We ran r²SCAN+rVV10 on a free-standing (101) film of 6 cation layers cut from tetragonal (P42/nmc) ZrO2 (indexed on a 3.6 × 3.6 × 5.2 Å cell, bare, doped with 2 Dy for Zr and 1 O vacancy per 45 Å² cell, dopants in the outermost cation layer) (remark: not checked against measurements) and found that its mean effective coordination number (ECoN) of Dy is 6.2, its average length of the bonds formed by dysprosium is 2.297 Å, its average Bader charge on the dysprosium atoms is 2.13 e, its d_min(Dy–Dy) is 3.63 Å, its separation of the closest Dy–V_O pair is 2.21 Å and its mean Δ(bond vector) far from dopants is 0.03 Å.